Computed values

MACE-MPA-0 (machine-learned potential) predicts that ZrNiGe4 (P4/mmm) (+1% biaxial strain in the (001) plane) (remark: doubtful: it relaxed to a cell whose proportions differ from the given one's by over 8%) has an energy relative to the unstrained cell of 0.876 meV/atom and a mean in-plane stress, positive in tension of 0.770 GPa.
DFT-r2SCAN predicts that Mg2ZrTaN4 (P2/m, monoclinic) has a lattice constant a of 5.428 Å, a lattice constant b of 3.123 Å, a lattice constant c of 5.439 Å, a density of 7.190 g/cm³ and a mean distance to the nearest neighbour of 2.183 Å.
r2SCAN+rVV10 gives 1T''-VTe2 (remark: doubtful: it includes the strain energy of another functional's geometry) a formation energy of -0.38 eV/atom.
PET-OMat-S (machine-learned potential) predicts that RhCo2Ni8 (C2/m, monoclinic) (-0.8% isotropic strain within the (010) plane) has a volume of 11.1 Å³/atom.